Simulation summary

When NaAgCdSnO4 in I-4 is calculated with optB86b-vdW, the volume is 16 Å³ per atom.